According to PBEsol, the band of the antisymmetric C-H stretch of CH3 bonded to O (4 modes per cell) at the reacting site after the step Si-H* + SiPh(OMe)3 → Si-SiPh(OMe)2* + MeOH on Si(100)-(2×1) with the dangling bond of each dimer atom saturated by H (1.2 nm² per periodic cell) (remark: not checked against measurements; the product may have lower forms; rough, from few k-points) has an in-plane IR intensity per cell (x + y) of 160 km/mol. According to DD-PBE0 on HSE06 geometries, a Nb<sub>Hf</sub>-Zr<sub>Hf</sub> pair in m-hafnium oxide (charge -1, spin 1, about C1 symmetry, nucleus: Nb with 7 O at 2.11 to 2.28 Å, part of the defect and with the most spin) (remark: not checked against measurements) has a ⁹³Nb quadrupolar coupling constant (C<sub>Q</sub>) of 45.0 MHz. At the DD-r2SCAN level, an Ir<sub>In</sub> center in zinc-blende indium phosphide (energetically preferred configuration in each charge state) (remark: the spin is unsure) shows a V<sub>rel</sub> (q = 0) of -16.2 Å^3, a minimum dE_f/dε over defect orientations for biaxial tensile strain in the (001) plane, charge state 0 of -5 meV/%, a biaxial strain coefficient of the defect formation energy ((001) plane, tensile positive), highest value over all orientations, charge state 0 of 100 meV/%, a strain derivative of the defect formation energy for uniaxial stress along [110] (tensile strain positive), charge state 0, minimum over defect orientations of -2 meV/% and a highest slope of formation energy vs. tensile strain among defect orientations, uniaxial stress along [110], charge 0 of 50 meV/%. According to r2SCAN, a Ga atom (bonded to 4 O; 3.17 Å from the defect) at interstitial H (charge -1; as a hydroxyl; nearest metals Ga at 2.4 Å, Zn at 2.7 Å, Ga at 2.7 Å, Ga at 3.0 Å and Zn at 3.1 Å) in amorphous oxide of Ga and Zn in the atomic ratio 2:1 (remark: such values missed their lab check; a learned potential made the glass; metals trap two of the electrons) has a ⁷¹Ga NMR quadrupolar coupling parameter C_Q of -22.2 MHz and an EFG asymmetry parameter η of 0.70. According to r2SCAN, Si on Al's site next to Si on Al's site in zinc-blende AlAs (space group F-43m) (charge 0, Cs symmetry, local vibrational mode: the 2nd highest of 6 found about its light atoms, in a phonon gap) (remark: its lab check passed, but had no case like this; the defect has a further local mode, which wasn't calculated) has a vibrational isotope shift Δν in the harmonic approximation with both Si atoms of the complex changed from ²⁸Si to ³⁰Si of -2.2 cm⁻¹. According to RPBE, cubic platinum dialuminide (PtAl<sub>2</sub>) (space group Fm-3m, #225) (fluorite phase, relaxed tensile test along [111], constant confining pressure of 4 GPa, σ and ε referenced to the hydrostatically compressed crystal) (remark: past the first instability in r2SCAN) has a Cauchy stress at 15% tensile strain of 12.5 GPa, a Cauchy stress at 17.5% tensile strain of 13.6 GPa, a Cauchy stress at 20% tensile strain of 14.4 GPa, a Cauchy stress at 22.5% tensile strain of 15.5 GPa, a Cauchy stress at 25% tensile strain of 16.6 GPa and a Cauchy stress at 27.5% tensile strain of 17.5 GPa. At the optB86b-vdW level, a ZrS<sub>2</sub> monolayer on a polar CuGaP<sub>2</sub>Se<sub>6</sub> monolayer (commensurate √3×√3/1×1 stack, 30° relative rotation, matching strain applied to the polar layer, its dipole moment directed away from ZrS<sub>2</sub>, which faces its copper-free side) (remark: not checked against measurements) shows a valence band offset (ZrS<sub>2</sub> VBM minus polar-layer VBM) of -0.652 eV, a ZrS<sub>2</sub> VBM with respect to the vacuum level below the polar layer of -6.134 eV, a conduction band offset ΔE<sub>c</sub> (ZrS<sub>2</sub> minus polar layer) of -0.385 eV and an E<sub>CBM</sub>(ZrS<sub>2</sub>) − E<sub>vac</sub>(below the polar layer) of -5.011 eV. According to RPBE//rev-vdW-DF2, the reaction Si<sub>3</sub>H<sub>8</sub>* → SiH<sub>3</sub>SiHSiH<sub>3</sub>* + H* on Si-terminated CoSi<sub>2</sub>(111) precovered with 1.3 iPr-amd per nm² (1.49 nm² cell, iPr-amd: N,N'-diisopropylacetamidinate) (remark: an adsorbed state may be short-lived) has a reverse barrier referenced to the products adsorbed separately of 1.57 eV.